First-principles data

Compound; Case; Functional; Remark; Result
sulfur in-diffusion at Rh(100); θ = 1.7 S atoms nm⁻², penetration from the preferred surface site to the preferred site 2.15–4.3 Å deep; RPBE on rescaled rev-vdW-DF2 geometries; "not checked against measurements; the saddle leads to a state with a displaced host atom"; overall barrier (without zero-point energy) 4.56 eV
MgF2(110); ligand transfer F* + AlCl(CH3)2 → CH3* + AlFCl(CH3), which hands CH3 to a top Mg atom (originally bonded to 5 F), 1.58 nm² cell; rev-vdW-DF2//r2SCAN+rVV10; "r2SCAN+rVV10 missed its lab check on barriers; a higher saddle may lie on the way; a lower path may exist; the barrier may be largely the molecule's release from another site; the product has a lower form; the saddle may be that of another motion"; overall barrier (largest rise from any state to a later one, desorption included) 3.63 eV
hydroxylated α-Al₂O₃ (0001) with a bridging OH density of 15.3 nm⁻²; reaction O-H* + Sn(OMe)4 → O-Sn(OMe)3* + MeOH (first ligand exchange), slab area 1.37 nm² per cell; rev-vdW-DF2//r2SCAN+rVV10; "r2SCAN+rVV10 missed its lab check on barriers; the path ends above the lowest product, and the step's own rise may be far lower"; overall barrier (largest rise from any state to a later one, desorption included) 0.81 eV
inward diffusion of O at the Si/Ti-terminated Ti5Si3(0001) surface; the most weakly bound atom of an adsorbed layer of 10.4 O atoms/nm² (5 per cell), with the others left on the surface, from its most stable site on the surface to that up to 2.15 Å deep; rev-vdW-DF2; "not checked against measurements; metastable, as a structure with one of the layer's atoms under the surface lies lower; the saddle leads to a state with another adatom moved"; "overall barrier (without zero-point energy) 0.75 eV; zero-point correction to the barrier -0.02 eV; rate prefactor (300 °C) 7.1e+12 s⁻¹"
α-PdCl2(110); ligand transfer Cl* + Hacac → acac* + HCl, which hands acac to a top Pd atom (originally bonded to 4 Cl), 1.55 nm² cell; rev-vdW-DF2//r2SCAN+rVV10; "r2SCAN+rVV10 missed its lab check on barriers; a lower path may exist; the product has a lower form; the saddle may be that of another motion"; overall barrier (largest rise from any state to a later one, desorption included) 2.44 eV
Si(100)-(2×1), with one H on each dimer atom; "reaction Si-H* + Fe(iPr-amd)2 → Si-Fe(iPr-amd)* + HiPr-amd (ligand exchange on a hydrogen-ended surface; iPr-amd = N,N'-diisopropylacetamidinato), 1.18 nm² cell"; r2SCAN+rVV10; not checked against measurements; overall barrier (largest rise from any state to a later one, desorption included) 1.52 eV
inward diffusion of B at the Si/Ti-terminated TiSi(210) surface; axes b < c < a, 1.0 B atoms/nm², from its most stable site up to 2.15 Å deep to that 2.15 to 4.3 Å deep; BEEF-vdW on rescaled rev-vdW-DF2 geometries; "not checked against measurements; run without spin, though it may be magnetic; a host atom moved far off its site"; overall barrier (without zero-point energy) 2.87 eV
fluorinated m-ZrO₂(1̄11) with 18.0 F/nm²; ligand transfer F* + CCl4 → Cl* + CFCl3, which hands Cl to a top Zr atom (originally bonded to 5 F and 3 O), 1.33 nm^2 surface supercell; RPBE//r2SCAN+rVV10; "r2SCAN+rVV10 missed its lab check on barriers; other bonds change too; the product has a lower form; the saddle may be that of another motion; the starting site has a lower form; the surface is metastable, as it has a lower form"; overall barrier (largest rise from any state to a later one, desorption included) 1.63 eV
2×1-reconstructed diamond(001) surface, otherwise fully H-terminated; reaction H(g) + SiH3* → SiH2* + H2(g) (abstraction by a radical) at a surface C atom, C-H at a neighbouring site, 1.01 nm² periodic surface cell; rev-vdW-DF2//r2SCAN+rVV10; "r2SCAN+rVV10 missed its lab check on barriers; no saddle was found"; overall barrier (largest rise from any state to a later one, desorption included) 0.05 eV
α-AlF₃(112̄0) surface; ligand transfer F* + SiHCl(CH3)2 → Cl* + SiHF(CH3)2, which hands Cl to a top Al atom (originally bonded to 5 F), 1.39 nm^2 surface supercell; ωB97M-V//r2SCAN+rVV10; "r2SCAN+rVV10 missed its lab check on barriers; a lower path may exist; a more strongly bound state lies off this path; the ligand ends on another atom"; overall barrier (largest rise from any state to a later one, desorption included) 0.89 eV
outward diffusion of O at the Cu(100) surface; the most weakly bound atom of an adsorbed layer of 5.1 O atoms/nm² (3 per cell), with the others left on the surface, from its most stable site up to 2.15 Å deep to that on the surface; r2SCAN+rVV10 on rescaled rev-vdW-DF2 geometries; not checked against measurements; overall barrier (without zero-point energy) 0.51 eV
hydroxylated β-Ga2O3(010), with 5.8 terminal OH and 5.8 bridging OH per nm²; reaction O-H* + Ga(acac)3 → O-Ga(acac)2* + Hacac (first ligand exchange), 1.37 nm² cell; HSE06-D3(BJ)//r2SCAN+rVV10; "r2SCAN+rVV10 missed its lab check on barriers; the path ends above the lowest product, and the step's own rise may be far lower"; overall barrier (largest rise from any state to a later one, desorption included) 1.27 eV
H in-diffusion at the Si/Ti-terminated C54-TiSi₂(131) surface; with a < b < c, H at 1.4 atoms/nm², initial state the most stable surface site, final state the most stable site at most 2.15 Å beneath the surface; RPBE on rescaled rev-vdW-DF2 geometries; not checked against measurements; overall barrier (without zero-point energy) 0.88 eV
low-cristobalite SiO₂(101) carrying 4.9 single (Q³) SiOH groups per 100 Å²; "reaction Sn-O-H* + LaCp3 → Sn-O-La(C5H5)2* + CpH (next cycle's ligand exchange; following O-H* + SnCl4 → O-SnCl3* + HCl and then O-SnCl3* + H2O → O-SnCl2(OH)* + HCl and then O-SnCl2(OH)* + H2O → O-SnCl(OH)2* + HCl and then O-SnCl(OH)2* + H2O → O-Sn(OH)3* + HCl; the grafted Sn is bonded to one O and one OH of the surface), slab area 1.63 nm² per cell"; rev-vdW-DF2//r2SCAN+rVV10; "r2SCAN+rVV10 missed its lab check on barriers; the path ends above the lowest product, and the step's own rise may be far lower; the starting surface has a lower form"; overall barrier (largest rise from any state to a later one, desorption included) 1.23 eV
ZnF₂(110); ligand transfer F* + HCOOH → HCOO* + HF, which hands HCOO to a top Zn atom (originally bonded to 5 F), 1.65 nm^2 surface supercell; r2SCAN+rVV10; "this method missed its lab check on barriers; the product has a lower form"; overall barrier (largest rise from any state to a later one, desorption included) 1.25 eV
outward H migration at the mixed Mo/Si termination of tetragonal MoSi₂(110); 1.9 H atoms/nm², from the most stable subsurface site within 2.15 Å of the surface to the most stable surface site; BEEF-vdW on rescaled rev-vdW-DF2 geometries; not checked against measurements; overall barrier (without zero-point energy) 0.20 eV